Computed values

Crystal, Space group, Case, Method, Remark, Result
Sc3InS6 (scandium indium sulfide), "R3, No. 146", "substitutional As on the S site (AsS) (site 2 of 2), 16.7% As-doped", PBEsol, "doubtful: the moment doesn't fit the electron count, so bands are partly filled on this k-mesh", net magnetic moment of the simulation cell (spin only) 0.776 Bohr magnetons; largest atomic spin magnetic moment 0.308 Bohr magnetons
Tl2MnGeCl6, R-3, "neutral Ge-on-Tl antisite, 30-atom cell", vdW-DF2, not the ground state, net magnetic moment of the simulation cell (spin only) 13.99 Bohr magnetons; largest atomic spin magnetic moment 4.358 Bohr magnetons
rh-indium sesquioxide, -, "substitutional As on the O site (AsO), 1-in-24 replacement", PBEsol+SOC, -, net magnetic moment of the simulation cell (spin only) 1.018 Bohr magnetons; largest atomic spin magnetic moment 0.300 Bohr magnetons; maximum absolute m_orb over all atomic sites 0.016 Bohr magnetons
Cr2TiO4 (chromium titanium oxide), "C2/c, No. 15", "substitutional vanadium on the Ti site, 1-in-4 replacement", PBEsol, doubtful: it relaxed to a cell whose proportions differ from the given one's by over 8%, net magnetic moment of the simulation cell (spin only) 1 Bohr magnetons; largest atomic spin magnetic moment 2.835 Bohr magnetons